- Zr5TiIn3 [P63/mcm, No. 193]: r²SCAN zirconium 4d density of states at the Fermi energy per eV per zirconium atom 1.14, titanium 3d density of states at the Fermi energy per eV per titanium atom 0.68, indium 5s density of states at the Fermi energy per eV per indium atom 0.020, indium 5p density of states at the Fermi energy per eV per indium atom 0.19